First-principles data

At the r²SCAN+rVV10 level, charge-compensated La/Ga co-doped polar orthorhombic Hf0.5Zr0.5O2 (Pca2_1) with La on 3.12% and Ga on 3.12% of cation sites and vacancies on 1.56% of O sites (no applied stress, one quasirandom Hf15Zr15LaGaO63 supercell, single-domain homogeneous reversal, Pbcm-mediated, O crossing from one side of the cation planes to the other) (remark: this method missed its lab check; real films switch at far lower fields) shows a forward intrinsic coercive field (maximum-slope estimate from the switching path) of 15.7 MV/cm and a homogeneous-switching coercive field from the path's steepest slope, backward of 15.5 MV/cm.

At the r²SCAN+rVV10 level, Sc-doped polar orthorhombic Hf0.5Zr0.5O2 (Pca2₁) with Sc on 6.25% of cation sites and charge-compensating vacancies on 1.56% of O sites (biaxially strained (+3%) (001) film, single Hf15Zr15Sc2O63 SQS, coherent polarization reversal, O-crossing path through Pbcm (cation planes traversed)) (remark: this method missed its lab check; real films switch at far lower fields) shows a forward intrinsic coercive field (maximum-slope estimate from the switching path) of 16.0 MV/cm and a homogeneous-switching coercive field from the path's steepest slope, backward of 15.6 MV/cm.

According to r²SCAN, w-Ga0.75Sc0.25N:La with La at 8.33% of cation sites (no applied stress, one quasirandom Ga32Sc12La4N48 supercell, single-domain homogeneous reversal by way of the h-BN-type structure) (remark: the same calculation in r2SCAN+rVV10 missed its lab check; real films switch at far lower fields) has a forward intrinsic coercive field (maximum-slope estimate from the switching path) of 24.6 MV/cm and a homogeneous-switching coercive field from the path's steepest slope, backward of 24.9 MV/cm.

At the r²SCAN level, polar orthorhombic (Pca21) HfO2 with La on 6.25% of the cation sites and Mo on 3.12% of the cation sites (fully relaxed at zero stress, one Hf29La2MoO64 special quasirandom structure, uniform switching path that exchanges the polar and spacer layers) (remark: the same calculation in r2SCAN+rVV10 missed its lab check; another path to the same state is lower; real films switch at far lower fields) shows a forward intrinsic coercive field (maximum-slope estimate from the switching path) of 14.6 MV/cm and a homogeneous-switching coercive field from the path's steepest slope, backward of 9.3 MV/cm.

According to r²SCAN+rVV10, Dy-doped polar orthorhombic HfO2 (Pca2₁) with Dy on 12.5% of cation sites and charge-compensating vacancies on 3.12% of O sites (fully relaxed at zero stress, one Hf28Dy4O62 special quasirandom structure, uniform switching path that exchanges the polar and spacer layers) (remark: this method missed its lab check; real films switch at far lower fields) has a forward intrinsic coercive field (maximum-slope estimate from the switching path) of 9.5 MV/cm and a homogeneous-switching coercive field from the path's steepest slope, backward of 3.5 MV/cm.

At the r²SCAN level, Pca2₁ Hf0.5Zr0.5O2 with 6.25% Ti on the cation sites ((001) layer under equibiaxial strain of 0%, one Hf15Zr15Ti2O64 special quasi-random cell, domain-wall-free polarization reversal through the tetragonal phase) (remark: the same calculation in r2SCAN+rVV10 missed its lab check; real films switch at far lower fields) shows a forward intrinsic coercive field (maximum-slope estimate from the switching path) of 10.1 MV/cm and a homogeneous-switching coercive field from the path's steepest slope, backward of 14.3 MV/cm.

According to GGA-PBEsol, Sc,F-codoped polar orthorhombic ZrO2 (Pca2₁) with Sc on 12.5% of cation sites and F on 6.25% of anion sites (fully relaxed at zero stress, one Zr28Sc4O60F4 special quasirandom structure, uniform switching path that exchanges the polar and spacer layers) (remark: the same calculation in r2SCAN+rVV10 missed its lab check; real films switch at far lower fields) has a forward intrinsic coercive field (maximum-slope estimate from the switching path) of 12.8 MV/cm and a homogeneous-switching coercive field from the path's steepest slope, backward of 5.9 MV/cm.

According to r²SCAN+rVV10, Ca-doped polar orthorhombic HfO2 (Pca2₁) with Ca on 3.12% of cation sites and charge-compensating vacancies on 1.56% of O sites (biaxially strained (0%) (001) film, single Hf31CaO63 SQS, coherent polarization reversal, O-crossing path through Pbcm (cation planes traversed)) (remark: this method missed its lab check; real films switch at far lower fields) has a forward intrinsic coercive field (maximum-slope estimate from the switching path) of 18.5 MV/cm and a homogeneous-switching coercive field from the path's steepest slope, backward of 18.5 MV/cm.

According to LDA, Al,F-codoped polar orthorhombic HfO2 (Pca2₁) with Al on 3.12% of cation sites and F on 1.56% of anion sites (no applied stress, one quasirandom Hf31AlO63F supercell, single-domain homogeneous reversal, Pbcm-mediated, O crossing from one side of the cation planes to the other) (remark: the same calculation in r2SCAN+rVV10 missed its lab check; real films switch at far lower fields) has a forward intrinsic coercive field (maximum-slope estimate from the switching path) of 15.8 MV/cm and a homogeneous-switching coercive field from the path's steepest slope, backward of 15.8 MV/cm.

According to r²SCAN+rVV10, polar orthorhombic (Pca21) ZrO2 with Y on 6.25% of the cation sites and compensating vacancies on 1.56% of the O sites ((001) film at +2% biaxial strain, one quasi-random Zr30Y2O63 cell, uniform polarization reversal with the polar and spacer layers swapping roles) (remark: this method missed its lab check; the path passes a structure below both polar states; real films switch at far lower fields) has a forward intrinsic coercive field (maximum-slope estimate from the switching path) of 19.7 MV/cm and a homogeneous-switching coercive field from the path's steepest slope, backward of 19.2 MV/cm.

According to r²SCAN+rVV10, polar Pca2₁ orthorhombic Hf0.5Zr0.5O2 ((111) thin film, in-plane biaxial strain 0%, one Hf16Zr16O64 quasirandom supercell, homogeneous ferroelectric switching along the polar/spacer layer-exchange path) (remark: this method missed its lab check; another path to the same state is lower; real films switch at far lower fields) has a forward intrinsic coercive field (maximum-slope estimate from the switching path) of 15.2 MV/cm and a homogeneous-switching coercive field from the path's steepest slope, backward of 14.7 MV/cm.

At the GGA-PBEsol level, w-AlN:B with B at 25% of cation sites (no applied stress, one quasirandom Al36B12N48 supercell, single-domain homogeneous reversal by way of the h-BN-type structure) (remark: the same calculation in r2SCAN+rVV10 missed its lab check; real films switch at far lower fields) shows a forward intrinsic coercive field (maximum-slope estimate from the switching path) of 28.8 MV/cm and a homogeneous-switching coercive field from the path's steepest slope, backward of 31.5 MV/cm.

At the LDA level, polar orthorhombic (Pca21) ZrO2 with Gd on 6.25% of the cation sites and compensating vacancies on 1.56% of the O sites ((001) film at 0% biaxial strain, one quasi-random Zr30Gd2O63 cell, uniform polarization reversal with oxygen crossing the cation planes, through Pbcm) (remark: the same calculation in r2SCAN+rVV10 missed its lab check; real films switch at far lower fields) shows a forward intrinsic coercive field (maximum-slope estimate from the switching path) of 17.0 MV/cm and a homogeneous-switching coercive field from the path's steepest slope, backward of 15.2 MV/cm.

According to GGA-PBEsol, w-Al0.83Sc0.17N:La with La at 16.7% of cation sites (no applied stress, one quasirandom Al32Sc8La8N48 supercell, single-domain homogeneous reversal by way of the h-BN-type structure) (remark: the same calculation in r2SCAN+rVV10 missed its lab check; real films switch at far lower fields) has a forward intrinsic coercive field (maximum-slope estimate from the switching path) of 19.2 MV/cm and a homogeneous-switching coercive field from the path's steepest slope, backward of 28.3 MV/cm.

At the LDA level, Er-doped polar orthorhombic ZrO2 (Pca2₁) with Er on 6.25% of cation sites and charge-compensating vacancies on 1.56% of O sites (σ = 0, Zr30Er2O63 SQS (one configuration), homogeneous P reversal through P4_2/nmc) (remark: the same calculation in r2SCAN+rVV10 missed its lab check; real films switch at far lower fields) shows a forward intrinsic coercive field (maximum-slope estimate from the switching path) of 8.6 MV/cm and a homogeneous-switching coercive field from the path's steepest slope, backward of 8.2 MV/cm.

According to LDA, w-Al0.75Sc0.25N:In with In at 12.5% of cation sites (no applied stress, one quasirandom Al30Sc12In6N48 supercell, single-domain homogeneous reversal by way of the h-BN-type structure) (remark: the same calculation in r2SCAN+rVV10 missed its lab check; real films switch at far lower fields) has a forward intrinsic coercive field (maximum-slope estimate from the switching path) of 15.9 MV/cm and a homogeneous-switching coercive field from the path's steepest slope, backward of 15.8 MV/cm.